First-principles data

Q: What does r2SCAN meta-GGA give for Al4Pd2Hf3 (C2/m)?
A: The formation energy is -0.63 eV/atom.

Q: What does r2SCAN meta-GGA give for Cu7PtPd4 (P-3m1)?
A: The mean interband ε2 from 800 to 2500 nm is 37.

Q: What does r2SCAN meta-GGA give for Au6Sc5Ca (Immm)?
A: The permittivity at 633 nm (ε1) is -3.6 and the permittivity at 633 nm (ε2) is 6.4.

Q: What does r2SCAN meta-GGA give for SnIn5La6 (Cmmm)?
A: The field gradient Vzz (Sn) is 2.40 ×10²¹ V/m² and the field gradient's asymmetry (Sn) is 0.29.

Task: estimate the r2SCAN+rVV10 result for BiAs3 (R-3m).
Answer: absorption of a small sphere in water (400 to 700 nm) 11 μm²/μm³ and absorption of a small sphere in water (700 to 1350 nm) 4.5 μm²/μm³

Q: What does r2SCAN+rVV10 give for C6H18Cl4N2Pd (P-1)?
A: The mean Bader basin volume (N) is 12.3 Å³, the mean Bader basin volume (H) is 5.4 Å³, the mean Bader basin volume (Pd) is 16.9 Å³, the mean Bader basin volume (C) is 8.2 Å³ and the mean Bader basin volume (Cl) is 28.6 Å³.

Task: estimate the r2SCAN+U result for UKRb2F6 (P21/c).
Answer: formation energy -3.34 eV/atom

Q: What does r2SCAN meta-GGA give for antiperovskite ZnNi3N?
A: The field gradient Vzz (Ni) is 3.66 ×10²¹ V/m², the field gradient's asymmetry (Ni) is 0.00, the quadrupole coupling size (Ni) is 14.3 MHz, the highest NQR line (Ni) is 7.17 MHz, the field gradient Vzz (Zn) is 0.00 ×10²¹ V/m² and the field gradient Vzz (N) is 0.00 ×10²¹ V/m².

Q: What does r2SCAN+rVV10 shifted to the HSE06 gap give for CuBr2 (C2/m)?
A: The theoretical onset above band gap is 0.09 eV, the onset of direct absorption at 10 per μm is 2.14 eV, the direct absorption at 589 nm is 3.2 per μm and the efficiency of an ideal solar cell 0.5 μm thick by direct absorption is 19.7 %.

Task: estimate the r2SCAN+rVV10 result for Ra2NpS4 (Pbam).
Answer: effective density of valence states at 300 K 3.2e+20 per cm³, distance to the next valence band of its spin 0.00 eV and distance to the valence top of the other spin 0.78 eV

Q: What does r2SCAN meta-GGA give for Sn5PdAs4 (I4/mmm)?
A: The formation energy is -0.07 eV/atom.

Q: What does r2SCAN meta-GGA give for SnAuSe2 (R-3m)?
A: The band centre from the Fermi level (filled shells, Se 4p) is -3.64 eV.